Computed values

compound  case  method  remark  binding energy of the Ru 3d5/2 photoemission line (zero at the Fermi level, calibrated using one measured line) [eV]  Ru 3d5/2 CLS relative to the substrate component [eV]  Ru 3d5/2 BE shift from the substrate line (initial-state part only) [eV]  relaxation contribution to the Ru 3d5/2 chemical shift with respect to the substrate peak [eV]
Ru(0001) with one hcp-bound O atom per four top-layer Ru atoms (2×2 periodicity)  surface Ru atom (bonded to 9 Ru, and to N of the adsorbate; 1.1 Å below the adsorbate-free surface's top heavy atom) beside reacted SiH2(NHtBu)2 (split into C8H20N2Si (on O and Ru) and 2 × H (on Ru)), surface concentration Γ = 0.57 nm⁻²  r2SCAN ΔSCF on r2SCAN+rVV10 geometries  its lab check passed, but had no case like this; other products may be lower  279.90  -0.09  -0.08  -0.01